r2SCAN predicts that a Si dangling bond (backed by three O) with added H near the interface of SiO2 on Si(001) (model 4) (3.8 Å into the amorphous SiO2 from interface 1) (remark: one site in one model; a lower structure may be missing; the same calculation in HSE06 missed its lab check) has a dissociation energy for release of a free H atom, defect charge q = 0 in both initial and final states of 4.27 eV, a binding energy relative to an isolated H atom with the Fermi level at the Si valence band maximum (positive = bound) of 3.42 eV, an energy gained on binding a free hydrogen atom when the Fermi level lies at silicon mid-gap of 3.80 eV and a binding energy Eb with respect to a free H atom (EF at the Si CBM, Eb > 0 if bound) of 4.18 eV.
r2SCAN gives S trapped at a vacancy of Ni in NiSi [Pnma] (S next to 4 Si and 1 Ni, including the vacancy's formation, S taken from H2S with release of H2, removed Ni referred to the pure element) (remark: not checked against measurements) a solution energy E_sol excluding zero-point energy of 3.79 eV and an E_sol (with ZPE) of 3.71 eV.
rev-vdW-DF2//PBE0-D3(BJ) gives the gas-phase reaction Al(CH3CH(CH2)CH3)2(dmap) → AlH(CH3CH(CH2)CH3)(dmap) + CH3C(CH2)CH3 (dmap: 1-dimethylamino-2-propoxide) (remark: the same calculation in ωB97M-V missed its lab check) a ΔrH(298 K) of 91.6 kJ mol⁻¹.
r2SCAN+rVV10 predicts that polar o-HfO2 with 6.25% of the cations replaced by Be and 3.12% of the O sites left vacant as compensation (zero stress, one Hf30Be2O62 SQS supercell, coherent switching, oxygen moving across the cation planes, Pbcm pathway) (remark: this method missed its lab check; real films switch at far lower fields) has an Ec (intrinsic, max. path slope, forward) of 22.7 MV/cm and an intrinsic coercive field for backward switching, from the steepest slope of the energy path of 15.1 MV/cm.
r2SCAN-D4//ωB97X-D3(BJ) predicts that the gas-phase dissociation Ta(OMe)5 → Ta(OMe)4 + OCH3 (remark: not checked against measurements) has a bond dissociation energy at 0 K of 4.28 eV.
HSE06 gives interstitial C in zinc-blende gallium(III) arsenide (charge 0, spin 1, about Cs symmetry, nucleus: As with 4 Ga at 2.43 to 2.45 Å, 3.48 Å from the atom with the most spin, mean of 4 alike) a CQ(⁷⁵As) of -15.5 MHz, an asymmetry parameter of the electric-field-gradient (EFG) tensor of 0.70, a Voronoi spin population of the atom of 0.029 electrons, a s-projected spin magnetization within the atom's PAW sphere of 0.003 electrons and a l = 1 component of the spin population in the atom's PAW sphere of 0.015 electrons.
HSE06 (partly with r2SCAN force constants) + T-matrix and Boltzmann transport gives Sb substituting for B in cubic boron phosphide (neutral point defects, number density 1·10²⁰ cm⁻³) (remark: the same calculation in r2SCAN missed its lab check; rough, as its electronic state depends on the k-points) an average inverse relaxation time for phonon-defect scattering at 1.5 THz (force-constant change ΔK only) of 0.26 ns⁻¹, an average inverse relaxation time for phonon-defect scattering at 2 THz (force-constant change ΔK only) of 0.95 ns⁻¹, an average inverse relaxation time for phonon-defect scattering at 3 THz (force-constant change ΔK only) of 15 ns⁻¹, an average inverse relaxation time for phonon-defect scattering at 4 THz (force-constant change ΔK only) of 170 ns⁻¹, an average inverse relaxation time for phonon-defect scattering at 6 THz (force-constant change ΔK only) of 64 ns⁻¹ and an average inverse relaxation time for phonon-defect scattering at 8 THz (force-constant change ΔK only) of 120 ns⁻¹.
B2GP-PLYP-D3(BJ)//ωB97X-D3(BJ) gives the gas-phase electron-impact dissociative ionization e + BH2Br → BHBr⁺ + H + 2e (remark: not checked against measurements) a thermodynamic energy threshold E_thr at 0 K of 11.78 eV.
LAK on r2SCAN geometries gives an In atom (bonded to 6 O; 3.66 Å from the defect) at an O vacancy holding one H (charge +1; as H on metal; the missing O was bonded to 2 In and 1 Ga; nearest metals Ga at 1.9 Å, In at 2.2 Å, In at 2.4 Å, Ga at 3.0 Å and Ga at 3.4 Å) in In-Ga-O in the amorphous phase (In:Ga at. ratio 1:2) (remark: such values missed their lab check, which had only other elements; a learned potential made the glass; the sign means little, as η is near 1) a QCC C_Q for In-115 of 129 MHz.
DD-PBE0 on HSE06 geometries predicts that Zn substituting for In in cubic indium(III) oxide (charge +1, spin 1, on the In site with 6 O at a mean 2.19 Å, about C2 symmetry, nucleus: In with 6 O at 2.14 to 2.21 Å, 2.16 Å from the atom with the most spin, mean of 2 alike) (remark: a lower, rearranged state exists) has an e²Qq/h of ¹¹⁵In of -85.8 MHz and a Voronoi spin population of the atom of -0.009 electrons.
r2SCAN+SOC gives orthorhombic LaIrIn2 [Cmcm] (r²SCAN geometry, a < c < b setting) a product of bulk resistivity and electron mean free path for current along a, with constant mean free path of 20.4 ×10⁻¹⁶ Ω m², a b-axis ρ₀λ figure of merit in the constant-mean-free-path approximation of 22.5 ×10⁻¹⁶ Ω m², a (ρ₀λ)_c, constant mean free path of 18.0 ×10⁻¹⁶ Ω m² and a constant-mean-free-path ρλ (harmonic mean over the three principal axes) of 20.1 ×10⁻¹⁶ Ω m².
r2SCAN gives hexagonal ZrB2 (zirconium diboride) [P6/mmm] (AlB2-type phase, under pure shear stress on (0001) along [1-100]) a lowest Christoffel eigenvalue ρv² over all propagation directions at 14% shear strain of 124.6 GPa and a lowest Christoffel eigenvalue ρv² over all propagation directions at 21% shear strain of 61.3 GPa.
transition-state theory on PBEsol with r2SCAN+rVV10's prefactor predicts that a single Ir adatom at a B-type step on Ir(111) with Ag in every other edge site (remark: the same calculation in r2SCAN+rVV10 missed its lab check on barriers; the adatom is metastable, as it's lower once it enters or rearranges the surface; the added element's arrangement is assumed; the prefactor is assumed, and may be tenfold off) has a step-down rate per path via exchange with a step-edge atom at 25 °C of 600 s⁻¹, a step-down rate per path via exchange with a step-edge atom at 100 °C of 51000 s⁻¹, a step-down rate per path via exchange with a step-edge atom at 250 °C of 8.2e+06 s⁻¹ and a step-down rate per path via exchange with a step-edge atom at 400 °C of 1.4e+08 s⁻¹.
DD-PBE0 gives O interstitial in amorphous In-Zn-O (In:Zn = 1:3) (at a site where it rests at charge 0 as a peroxide ion, with O bonded to Zn at 1.98 Å, In at 2.13 Å, and O bonded to Zn at 1.95 Å, Zn at 2.16 Å, Zn at 2.19 Å) (remark: a learned potential made the glass; not checked against measurements, and a related check on crystals missed; one site in one model) a (2-/0) transition level below the conduction band of 1.08 eV and a (2-/0) transition level above the valence band of 1.71 eV.
r2SCAN-D4//ωB97X-D3(BJ) predicts that the reaction CoH(CO)3(g) + e⁻ → CoH(CO)2⁺(g) + CO(g) + 2e⁻ (remark: not checked against measurements) has a thermodynamic energy threshold E_thr at 0 K of 9.70 eV.
LAK ΔSCF on r2SCAN geometries gives an In atom (neighbours O at 2.03, 2.03, 2.14, 2.23 and 2.23 Å; nearest metal Ga at 3.05 Å; 2.49 Å from the defect) at an O vacancy (charge +2; the missing O was bonded to 2 In and 2 Zn; nearest metals Zn at 2.2 Å, In at 2.4 Å, In at 2.5 Å, Zn at 2.7 Å and Ga at 3.4 Å) in a-InGaZnO (In:Ga:Zn = 3:1:1) (remark: not checked against measurements; a learned potential made the glass; without the cell's charged background, about 0.2 eV higher per unit of positive charge) a ΔEB(In 3d) with respect to the pristine-film In average of 0.34 eV.
HSE06 ΔSCF on r2SCAN geometries predicts that the O atom (of those within 4 Å) whose 1s level changes most at interstitial H (charge -1) in a-InGaZnO (In:Ga:Zn = 10:1:1) (remark: not checked against measurements; a learned potential made the glass; without the cell's charged background, about 0.2 eV higher per unit of positive charge; some sites include a lasting rearrangement of the glass; most sites probably have a lower form) has an average O 1s chemical shift from the mean oxygen binding energy in the defect-free film (15 sites) of -0.13 eV, a XPS binding-energy shift of O 1s from the oxygen average in the defect-free film (lowest value among 15 sites) of -0.86 eV, an O 1s chemical shift with respect to the average O 1s binding energy in the defect-free film, highest of 15 sites of 0.78 eV, a mean O 1s core-level binding-energy shift over the 6 sites bonded to 3 In (relative to the O mean in the defect-free film) of -0.56 eV, a chemical shift of the O 1s binding energy with respect to its average in the defect-free film, averaged over the 4 O atoms bound to 3 In and 1 Ga of 0.21 eV and a mean O 1s core-level binding-energy shift over the 3 sites bonded to 4 In (relative to the O mean in the defect-free film) of 0.22 eV.
PBEsol gives anatase TiO2 with 1 Sn for Ti in 8 formula units ((001) film at +2% biaxial strain, space group P2, the ideal anatase cell's axes a ≤ b) (remark: the same calculation in PBEsol on the r2SCAN+rVV10 structure missed its lab check) an electronic dielectric constant along a of 6.37, a clamped-ion permittivity along the b axis of 6.37 and an ε∞ (E ∥ c) of 6.06.
ωB97M-V/SMD//B3LYP-D4 predicts that the first transition state (TS1) for OH⁻ attack on Si(OH)3-OSi(OH)3 (a cluster representing SiO2) leading to Si–O bond rupture in water (6 further explicit waters, etchant at 1 mol/L, associative path; at this point: Si-O forms) has a WBI of the Si–O bond to the leaving group of 0.73, an IAO-derived charge of the silicon center of 1.89 e, an IAO charge q(O) of the leaving atom of -1.03 e and a Wiberg bond index of the forming Si–O bond of 0.24.
HISS gives the O-site N dopant in amorphous InGaZnO (In/Ga/Zn = 4/1/1) (O site, original bond lengths Ga–O 1.98 Å, Zn–O 2.05 Å, In–O 2.11 and 2.21 Å) (remark: a learned potential made the glass; not checked against measurements, and a related check on crystals missed; one site in one model; may include the glass's own relaxation; includes a lasting rearrangement of the glass) a (-/+) transition level below the conduction band of 0.90 eV and a (-/+) transition level above the valence band of 2.32 eV.
r2SCAN+rVV10 gives polar orthorhombic (Pca21) Hf0.5Zr0.5O2 with Y on 6.25% of the cation sites and compensating vacancies on 1.56% of the O sites ((111) film at -3% biaxial strain, one quasi-random Hf15Zr15Y2O63 cell, single domain, axis 1 the long one and 3 along the polarization as counted from fluorite) an e33 (clamped-ion) of 0.61 C/m2, an e33 (internal-strain contribution) of -2.95 C/m2 and a clamped-ion elastic stiffness C33 of 469 GPa.
r2SCAN-D4/SMD//B3LYP-D4 predicts that the aqueous cleavage of the Si-F bond of Si(OSiH3)(OH)2-F (a cluster model of fluorinated SiO2) by water (3 additional explicit water molecules, pure water, associative mechanism) (remark: this method missed its lab check) has a Gibbs free energy barrier at 25 °C (largest rise from the reactants or any preceding minimum) of 62.3 kJ mol⁻¹ and a log10 of the Eyring rate constant per bond (s⁻¹) in pure water at 25 °C of 1.9.
B2GP-PLYP-D3(BJ)//ωB97X-D3(BJ) predicts that the gas-phase dissociative electron attachment e⁻ + MoO2(OEt) → MoO(OEt) + O⁻ (remark: not checked against measurements) has a thermodynamic energy threshold E_thr at 0 K of 5.20 eV.
r2SCAN+rVV10 predicts that Al,Gd-codoped polar orthorhombic (Pca2_1) ZrO2 with Al on 6.25% and Gd on 6.25% of the cation sites and compensating vacancies on 3.12% of the O sites (relaxed lattice parameters and positions (zero stress), one Zr28Al2Gd2O62 SQS, no configurational averaging) (remark: a more distorted form of the stress-free polar phase is lower) has a mass per unit volume of 5.949 g/cm³ and an effective frequency of the polar phonons of 291 cm^-1.
RPBE on r2SCAN+rVV10 geometries predicts that a wurtzite-type AlN(0001) capacitor with Si-terminated NiSi2(001) electrodes at zero bias (8-cation-layer film, CaF2-type NiSi2 strained to the film lattice, abrupt monodomain model) (remark: the same calculation in r2SCAN+rVV10 missed its lab check; an electrode reconstructed; includes any change in the interface's bonding) has a change in electron barrier height on polarisation reversal (pointing away from the electrode minus towards it) of -0.71 eV.
HSE06-D3(BJ)//r2SCAN+rVV10 with a CCSD(T) cluster correction gives the etch step H2O2(g) → H2O (near the surface, with no covalent bond to it) + O (on the site's own Si and its neighbour Si), with the surface's Si-Si (the named bond) parted (the first reaction of H2O2 near the Si-Si chain bond of (*Si)(*SiH)SiF2; once the site has reacted with 1 HF) on H-terminated Si(110) (one H per surface Si atom) (cell area 1.25 nm²) (remark: r2SCAN+rVV10 missed its lab check on barriers; another bond may react more easily) an Ea (from the adsorbed state) of 0.68 eV, a ΔETS vs. isolated reactants of 0.39 eV and a reverse barrier of 6.18 eV.
r2SCAN+rVV10 gives the band of the bend of OH bonded to Si (mixed with the motion of the slab's own bonds; Si-O stretch of OH bonded to Si; the 3rd highest in wavenumber of 4 such; one mode per cell) at the reacting site before the step O-H* + SiMe3(NMe2) → O-SiMe2(NMe2)* + CH4 on a-SiO2 terminated by OH at an areal density of 4.1 nm⁻² (1.5 nm² surface cell) (remark: one small patch, and a learned potential made the glass; less sure, as it couples to atoms that were held) a band composition (share of the assigned motion) of 55 %.
r2SCAN-D4//ωB97X-D3(BJ) gives the gas-phase dissociative electron attachment e⁻ + Ir(acac)(chd) → Ir(acac)⁻ + chd (acac: acetylacetonato, chd: 1,3-cyclohexadiene) (remark: not checked against measurements; a ground state's spin is unsure) a thermodynamic energy threshold E_thr at 0 K of 3.64 eV.
CCSD(T)//ωB97X-D3(BJ) predicts that gaseous TiMe3 (name: trimethyltitanium) (remark: not checked against measurements; a ground state's spin is unsure) has an adiabatic electron affinity (AEA) of 0.48 eV and an anion vertical electron detachment energy (VEDE) of 0.79 eV.
B3LYP-D4/C-PCM with no outer waters predicts that aqueous-phase [Ce(H2PO4)(H2O)8]3+ (tricapped trigonal prismatic, singlet, ligand bound by 1 phosphoryl O, protonated at phosphoryl O ×2; ligand, in any protonation state: phosphate) has an O–H distance for the bond involving the most positive hydrogen atom of 0.974 Å, a vibrational zero-point energy of 616.9 kJ mol⁻¹ and a CN_Ce of 9.
r2SCAN+rVV10//rev-vdW-DF2 gives F adatom on Si-terminated TaSi2(10-12) (remark: the same calculation in rev-vdW-DF2 missed its lab check) an energy of adsorption (negative = exothermic) of -4.93 eV and a formation energy (reference species: HF(g), H2(g)) of -1.26 eV.
r2SCAN gives an added Zr atom in a-Ru50Ta50 (relaxed from the largest voids, site-averaged) (remark: this method missed its lab check; a learned potential made the glass; some hops end in hardly any well; single hops understate the barrier to diffusion) a minimum migration energy for one hop of 1.74 eV.